| Formula | Space group | Theory | E_f [eV/atom] |
|---|---|---|---|
| CsBaLuI₆ (cesium barium lutetium iodide) | R3, no. 146 | DFT-PBE | -1.52 |
| Cs₃NiO₂(O₂)₂ | P-1, no. 2 | r2SCAN+U | -1.10 |
| KTiSe₂ (potassium titanium selenide) | R-3m, no. 166 | DFT-PBE | -1.19 |
| LiHfPS | P4/nmm, no. 129 | r2SCAN+rVV10 | -1.32 |
| Lu2Pd2Pb | P4/mbm | DFT-r2SCAN | -0.86 |
| Rb₂CuRhCl₆ (rubidium copper rhodium chloride) | P-3m1, no. 164 | HSEsol | -1.37 |
| KCoVSiO₆ | C2, no. 5 | r2SCAN+U | -2.38 |
| Rb₃IrO₄ (rubidium iridium oxide) | Pmn2₁, no. 31 | DFT-PBE | -1.19 |
| L12 NbRu₃ | - | DFT-r2SCAN | -0.15 |
| V₆BeAl intermetallic | Pm-3, no. 200 | DFT-PBE | -0.04 |
| SbTe | P-3m1, no. 164 | r2SCAN+D4 | -0.10 |
| CrZn intermetallic | Pm-3m, no. 221 | DFT-PBE | 0.22 |
| KTlLaNbO₅ | P4/nmm, no. 129 | DFT-r2SCAN | -2.67 |
| Ca₄MnO₅ (calcium manganese oxide) | P2₁/m, no. 11 | r2SCAN+U | -3.01 |
| tetragonal perovskite rubidium calcium fluoride | - | r2SCAN+rVV10 | -3.76 |
| Ca₄Rh₉Pb₃B₂ (calcium rhodium lead boride) | P-6m2, no. 187 | DFT-r2SCAN | -0.45 |
| cadmium indium selenide | I-42m, no. 121 | r2SCAN+rVV10 | -0.71 |
| HgPt3O4 | Cmmm | DFT-r2SCAN | -0.45 |
| MgZn₂P₂ (magnesium zinc phosphide) | P-3m1, no. 164 | DFT-PBE | -0.39 |
| half-Heusler HfPtPb | - | DFT-r2SCAN | -0.79 |
| C₄S₄F₆ | P-1, no. 2 | r2SCAN+D4 | -0.82 |
| LiMn₂GaO₆ (lithium manganese gallium oxide) | P31c, no. 159 | r2SCAN+U | -2.00 |
| GeCF₈ | F-43m, no. 216 | r2SCAN+D4 | -2.26 |
| LuBN₂ | I-42d, no. 122 | r2SCAN+rVV10 | -1.27 |